Simulation summary

1. Nb8CN3 [P-3m1], Cl substituting for N (site 2 of 2), 1 in 12: r²SCAN lattice constant a 3.134 Å, lattice constant c 19.80 Å, mean distance from the doped site to its 6 nearest neighbours 2.441 Å, change in volume per atom 1.752 %
2. ScOsGe [P-62m, hexagonal], Si substituting for Ge (next to 6 Os and 3 Sc), sublattice concentration 1/9: r²SCAN lattice constant a 6.958 Å, lattice constant c 3.423 Å, mean distance from the doped site to its 9 nearest neighbours 2.534 Å, change in volume per atom -0.694 %
3. LiCaSb [Pnma, orthorhombic], Ni substituting for Li, sublattice concentration 1/8: r²SCAN lattice constant a 7.612 Å, lattice constant b 4.633 Å, lattice constant c 8.223 Å, mean distance from the doped site to its 4 nearest neighbours 2.756 Å, change in volume per atom -1.971 %
4. CsSiP2O7F [P21], Sn substituting for P (site 2 of 2), 1 in 8: HSE lattice constant a 4.645 Å, lattice constant b 8.092 Å, lattice constant c 9.890 Å, mean distance from the doped site to its 4 nearest neighbours 1.937 Å, change in volume per atom 2.937 %
5. DyNi2P2 [I4/mmm, tetragonal]: GGA-PBEsol lattice constant a 3.805 Å, lattice constant c 9.394 Å, density 8.347 g/cm³, mean distance to the nearest neighbour 2.384 Å, shortest distance between two atoms 2.249 Å
6. L12 TaRh3, Fe substituting for Ta, sublattice concentration 1/8: r²SCAN lattice constant a 3.855 Å, mean distance from the doped site to its 12 nearest neighbours 2.718 Å, change in volume per atom -0.656 %
7. Ba9SrCa2 [P4/mmm]: r²SCAN lattice constant a 6.931 Å, lattice constant c 15.00 Å
8. Fe6Pt2PdNi [P4mm, tetragonal]: GGA-PBEsol lattice constant a 2.673 Å, lattice constant c 17.46 Å, density 11.85 g/cm³, mean distance to the nearest neighbour 2.535 Å, mean distance from Fe to its 12 nearest neighbours 2.592 Å
9. ZrMn4In [F-43m, cubic]: GGA-PBEsol lattice constant a 6.871 Å
10. Ti3Al2 [R-3m, rhombohedral], vanadium substituting for Ti (next to 6 Al and 8 Ti), sublattice concentration 1/21: r²SCAN (remark: doubtful) lattice constant a 4.481 Å, lattice constant c 14.18 Å, mean distance from the doped site to its 14 nearest neighbours 2.942 Å, change in volume per atom -0.417 %
11. HfW2MoSi8 [Fmmm], Ge substituting for Si (next to 1 Mo, 5 Si and 4 W), 1 in 16: r²SCAN lattice constant a 6.489 Å, lattice constant b 6.493 Å, lattice constant c 16.03 Å, mean distance from the doped site to its 10 nearest neighbours 2.674 Å, change in volume per atom 0.763 %
12. monoclinic InNbO4, Te substituting for In, sublattice concentration 1/4: r²SCAN lattice constant a 4.936 Å, lattice constant b 5.732 Å, lattice constant c 5.217 Å, mean distance from the doped site to its 6 nearest neighbours 2.169 Å, change in volume per atom 1.621 %
13. ordered ZnS0.5Se0.25Te0.25 [I-4, tetragonal], As substituting for Se, sublattice concentration 1/5: HSE lattice constant a 5.700 Å, lattice constant c 11.23 Å, mean distance from the doped site to its 4 nearest neighbours 2.478 Å, change in volume per atom 0.015 %
14. FeB2 [P6_3/mmc, hexagonal]: GGA-PBEsol lattice constant a 2.787 Å, lattice constant c 6.703 Å, density 5.704 g/cm³, mean distance to the nearest neighbour 1.877 Å, shortest distance between two atoms 1.784 Å
15. V3Ni5 [Pbam, orthorhombic], Fe substituting for vanadium (next to 8 Ni and 4 V), sublattice concentration 1/12: r²SCAN lattice constant a 5.070 Å, lattice constant b 10.13 Å, lattice constant c 3.472 Å, mean distance from the doped site to its 12 nearest neighbours 2.484 Å, change in volume per atom -1.018 %
16. Sc2VNi9 [P4/mmm, tetragonal]: r²SCAN lattice constant a 3.615 Å, lattice constant c 10.87 Å
17. Ru3CoAgAl5 [Cm, monoclinic]: r²SCAN lattice constant a 14.52 Å, lattice constant b 3.101 Å, lattice constant c 6.334 Å
18. UGe3 [Pm-3m, cubic]: r²SCAN lattice constant a 4.182 Å, density 10.35 g/cm³, mean distance to the nearest neighbour 2.957 Å, shortest distance between two atoms 2.957 Å; vs measured: a = 4.2 Å (AuCu3 type), density 10.245 g/cm³ (Cu3Au type, X-ray)
19. Ca2CrN3 [P-1, triclinic], Na substituting for Ca (site 1 of 2), sublattice concentration 1/12: r²SCAN lattice constant a 5.521 Å, lattice constant b 5.681 Å, lattice constant c 6.294 Å, mean distance from the doped site to its 6 nearest neighbours 2.600 Å, change in volume per atom 0.067 %
20. La3GeS2 [P-3m1, trigonal]: r²SCAN lattice constant a 4.301 Å, lattice constant c 10.35 Å
21. kingstonite (Rh3S4): r²SCAN lattice constant a 10.41 Å, lattice constant b 10.81 Å, lattice constant c 6.264 Å
22. ordered In0.25Al0.75As0.5Sb0.5 [P-4m2, tetragonal], P substituting for Sb, sublattice concentration 1/8: r²SCAN lattice constant a 4.236 Å, lattice constant c 11.96 Å, mean distance from the doped site to its 4 nearest neighbours 2.429 Å, change in volume per atom -2.277 %
23. CaHfNi2 [P4/mmm, tetragonal], Cd substituting for Ca, dopant: Cd, 12.5%: r²SCAN lattice constant a 3.213 Å, lattice constant c 6.810 Å, mean distance from the doped site to its 14 nearest neighbours 3.109 Å, change in volume per atom -1.522 %
24. BaCu4P2 [P2/m, monoclinic]: r²SCAN lattice constant a 3.961 Å, lattice constant b 4.034 Å, lattice constant c 7.834 Å, density 6.215 g/cm³, mean distance to the nearest neighbour 2.437 Å, mean distance from Ba to its 20 nearest neighbours 3.596 Å